Simulation summary

Cu7Ba5K7O12 [C2/m] by r2SCAN+U → net magnetization 0.00 μB/atom
TiPtO4 [Pnma] by hybrid DFT (HSE06) → calculated band gap 2.88 eV
TaNb8O [Fmmm] by DFT (r2SCAN) → E_f -0.39 eV per atom
V3Sr4C3Cl4F4 [Cmcm] by DFT (r2SCAN) → crystallographic density D_x 4.22 g/cm^3, decomposition energy ΔE_d (compound minus competing phases) 65 meV atom⁻¹, atomisation energy per atom 5.47 eV per atom, N(E_F) 0.17 per eV per atom